ωB97X-D3(BJ) predicts that gaseous IrCp(PMe3) (name: (cyclopentadienyl)(trimethylphosphine)iridium) has a zero-point vibrational energy of 5.439 eV.

ωB97X-D3(BJ) gives gaseous Ti(NCO)4⁺ (doublet, cation of: tetrakis(isocyanato)titanium) a zero-point vibrational energy of 1.428 eV.

ωB97X-D3(BJ) gives gaseous BH2Br⁻ (doublet, anion of: bromoborane) a zero-point vibrational energy of 0.499 eV.

ωB97X-D3(BJ) gives gaseous Ga(acac)3⁻ (doublet, anion of: tris(acetylacetonato)gallium) a zero-point vibrational energy of 9.179 eV.

ωB97X-D3(BJ) gives gaseous Hf(EtCp)⁻ (triplet, anion of: (ethylcyclopentadienyl)hafnium) (remark: a ground state's spin is unsure) a zero-point vibrational energy of 3.765 eV.

ωB97X-D3(BJ) predicts that gaseous NiH(acac) (name: (acetylacetonato)hydridonickel) has a zero-point vibrational energy of 3.254 eV.

ωB97X-D3(BJ) gives gaseous GeCl3(NHMe)⁺ (doublet, cation of: trichloro(methylamino)germane) a zero-point vibrational energy of 1.563 eV.

ωB97X-D3(BJ) predicts that gaseous TeH(tBu)⁺ (doublet, cation of: (tert-butyl)hydridotellurium) has a zero-point vibrational energy of 3.496 eV.

ωB97X-D3(BJ) gives gaseous HfF(OH)2⁺ (singlet, cation of: fluorodihydroxohafnium) a zero-point vibrational energy of 0.767 eV, a lowest normal-mode frequency (harmonic) of 113 cm-1 and a highest harmonic frequency of 3918 cm-1.

ωB97X-D3(BJ) gives gaseous Ru(C2Me2)(CO)3 (name: (2-butyne)tricarbonylruthenium) a zero-point vibrational energy of 3.048 eV.

ωB97X-D3(BJ) gives gaseous RuH2Cl2 (name: dichlorodihydridoruthenium) a zero-point vibrational energy of 0.468 eV, a lowest normal-mode frequency (harmonic) of 100 cm-1 and a highest harmonic frequency of 2327 cm-1.

ωB97X-D3(BJ) gives gaseous Bi(NH2)3⁺ (doublet, cation of: triamidobismuth) a zero-point vibrational energy of 2.022 eV.